formula & functional & remark & energy barrier for the surface reaction from the adsorbed initial state [eV] \\
\hline
CH$_{3}$CH(CH$_{2}$)CH$_{3}$ ligand loss, Al(CH$_{3}$CH(CH$_{2}$)CH$_{3}$)2(C5H5)(ads) → Al(CH$_{3}$CH(CH$_{2}$)CH$_{3}$)(C5H5)(ads) + CH$_{3}$CH(CH$_{2}$)CH$_{3}$(ads), on the Al-terminated Ni$_{2}$Al$_{3}$(10$\bar{1}$1) surface & rev-vdW-DF2 & this method missed its lab check; an adsorbate's ring lies on the surface, and has nearly left its metal & 0.41 \\